Computed values

Formula; Space group; System; Functional; Magnetization M [μB per atom]; experiment
FeCo; Pm-3m, #221; constrained to the BeCo lattice; PBEsol; 1.81; unstrained FeCo (phase not stated): saturation moment per atom = 2.4 μB (293 K)
Fe9Ga2Ge; I4/mmm; -; PBE; 1.52; -